DFT results

At the DFT-PBEsol level, tetragonal Sn2ZrY3 (space group P-4m2, #115) shows an E_form of -0.64 eV/atom.
According to DFT-HSE06, tetragonal AlSnMg6 (space group P4/mmm, #123) (remark: doubtful: it includes the strain energy of another functional's geometry) has an E_form of -0.06 eV/atom.
According to PET-OMat-S (machine-learned potential), cubic Bi4PtPd3Lu4 (space group P-43m, #215) has an E_form of -0.89 eV/atom.
At the DFT-r2SCAN level, tetragonal WTaGeSi3 (space group P4mm, #99) shows an E_form of -0.24 eV/atom.